First-principles data

cubic GaAs, bismuth atom occupying a gallium lattice site, charge-neutral
functional: PBEsol (partly with r²SCAN force constants) + T-matrix
remark: not checked against measurements; from a small supercell, whose images affect the defect strongly
resonant phonon-scattering frequency: 1.1 THz